Compound & Symmetry & System & Method & Result \\
\hline
CuBiSCl2 & Cmcm & -1% uniaxial strain along [100] & LDA & energy relative to the unstrained cell 0.299 meV/atom; uniaxial stress, positive in tension -0.467 GPa \\
Cs₂TiF₆ (cesium titanium fluoride) & P3̄m1, No. 164 & (0001) plane strained biaxially by +1.5%, remaining dimensions unchanged & PBEsol & energy relative to the unstrained cell 1.528 meV/atom; mean in-plane stress, positive in tension 0.883 GPa \\
HgZn₃S₂Se₂ & Amm2, No. 38 & (010) plane strained biaxially by +2%, remaining dimensions unchanged & Stillinger-Weber (force field) & energy relative to the unstrained cell 9.513 meV/atom; mean in-plane stress, positive in tension 3.279 GPa \\
ZrSi2O6 & C222 & +1.5% biaxial strain in the (010) plane & rigid-ion Morse (force field) & energy relative to the unstrained cell 2.789 meV/atom; mean in-plane stress, positive in tension 1.677 GPa \\
CdHg₂Zn₃O₆ (cadmium mercury zinc oxide) & Cm, No. 8 & biaxial ε_∥ = +3%, (100) plane & LDA & energy relative to the unstrained cell 8.313 meV/atom; mean in-plane stress, positive in tension 3.241 GPa \\
FeSi-type CoSi & - & biaxial ε_∥ = -1%, (001) plane & GFN1-xTB (tight binding) & energy relative to the unstrained cell 2.534 meV/atom; mean in-plane stress, positive in tension -3.610 GPa \\
AlN & F-43m & +1.5% uniaxial strain along [111], other dimensions held & r2SCAN & energy relative to the unstrained cell 3.360 meV/atom; uniaxial stress, positive in tension 7.003 GPa \\
intermetallic GaAlBi₂ & P3m1, No. 156 & ε_[0001] = -2.4%, uniaxial & PBEsol & energy relative to the unstrained cell 4.552 meV/atom; uniaxial stress, positive in tension -1.868 GPa \\
Si₂P₂O & Cmc2₁, No. 36 & biaxial ε_∥ = +2%, (001) plane & MACE-MPA-0 (machine-learned potential) & energy relative to the unstrained cell 5.826 meV/atom; mean in-plane stress, positive in tension 2.326 GPa \\
intermetallic W₃Al & Immm, No. 71 & under uniaxial strain of +3.6% in the [001] direction, other dimensions fixed & PET-OMAD-S (machine-learned potential) & energy relative to the unstrained cell 20.90 meV/atom; uniaxial stress, positive in tension 11.68 GPa \\
PtNiGeSi & P4mm, No. 99 & biaxial ε_∥ = +4.5%, (010) plane & PET-OMat-S (machine-learned potential) & energy relative to the unstrained cell 23.20 meV/atom; mean in-plane stress, positive in tension 5.414 GPa \\
CoCuZn4Hg4 & Cmm2 & -2.4% uniaxial strain along [100] & SevenNet-0 (machine-learned potential) & energy relative to the unstrained cell 2.209 meV/atom; uniaxial stress, positive in tension -1.445 GPa \\